Task: estimate the r²SCAN+rVV10 result for a C atom (in C8H20N2Si; bonded to 3 H and C; 3.1 Å above the adsorbate-free surface's top heavy atom; one of 2 alike) of reacted SiH2(NEt2)2 (split into C8H21N2Si (on Mo) and H (on Mo)) on clean (110) surface of molybdenum (adsorbate coverage of 0.65 per nm²) (remark: other products may be lower).
Answer: shortest bond length C-H 1.09 Å, longest bond length C-H 1.11 Å and bond length C-C 1.52 Å

Task: estimate the r²SCAN+rVV10 result for a surface C atom (bonded to 3 H, and to S of the adsorbate; 1.8 Å below the adsorbate-free surface's top heavy atom) beside reacted SOCl2 (turned into CH3Cl2OS (with CH3 from the slab, on Si)) on TMS-functionalized α-cristobalite SiO$_2$(101) with 2.4 O-TMS and 2.4 OH per nm² (adsorbate coverage of 0.61 per nm²) (remark: one of several forms of this termination; other products may be lower).
Answer: shortest bond length C-H 1.08 Å, longest bond length C-H 1.09 Å and bond length C-S (to the adsorbate) 1.80 Å